Computed values

| Crystal | System | Theory | Remark | Result |
|---|---|---|---|---|
| a-InGaZnO$_4$ model prepared by cooling at 3 K/ps | O atom (bonded to 1 In, 1 Ga and 1 Zn; 2.99 Å from the defect) at an O vacancy holding one H (charge +1; as H on metal; the missing O was bonded to 2 In and 1 Ga; nearest metals Ga at 1.8 Å, In at 2.0 Å, In at 2.4 Å, Zn at 3.2 Å and Zn at 3.3 Å) | HSE06 on r2SCAN geometries | such values missed their lab check; a learned potential made the glass | ¹⁷O quadrupole coupling C_Q (eQV_zz/h) 6.11 MHz |
| amorphous Ga-Zn oxide (Ga:Zn = 1:2) | O atom (bonded to 2 Ga; to 2 Ga and 1 Zn without the defect; 1.43 Å from the defect) at interstitial H (charge -1; as a hydroxyl; nearest metals Zn at 2.3 Å, Zn at 2.4 Å, Ga at 2.6 Å, Ga at 2.6 Å and Ga at 2.9 Å) | LAK on r2SCAN geometries | such values missed their lab check; a learned potential made the glass; metals trap two of the electrons, and in HSE06 such forms are almost never as stable as charge +1 | ¹⁷O quadrupole coupling C_Q (eQV_zz/h) -5.32 MHz |
| non-crystalline In–Ga–Zn oxide with [In]:[Ga]:[Zn] = 5:1:6 | O atom (bonded to 2 In and 2 Zn at 2.02 to 2.36 Å), quenched sample no. 4, free of defects | r²SCAN | such values missed their lab check; a learned potential made the glass; the sign means little, as η is near 1 | ¹⁷O quadrupole coupling C_Q (eQV_zz/h) -2.47 MHz; quadrupole asymmetry parameter η 0.99 |
| non-crystalline In–Ga–Zn oxide with [In]:[Ga]:[Zn] = 4:1:1 | O atom (of a hydroxyl; neighbours Zn at 2.02 Å (which has 4 O), In at 2.25 Å (5 O), In at 2.40 Å (5 O); H at 0.992 Å; 0.99 Å from the defect) at interstitial H (charge +1; as a hydroxyl; nearest metals Zn at 2.5 Å, In at 2.6 Å, Ga at 2.6 Å, In at 2.7 Å and In at 3.0 Å) | HSE06 on r2SCAN geometries | such values missed their lab check; a learned potential made the glass | ¹⁷O quadrupole coupling C_Q (eQV_zz/h) -4.37 MHz; quadrupole asymmetry parameter η 0.24 |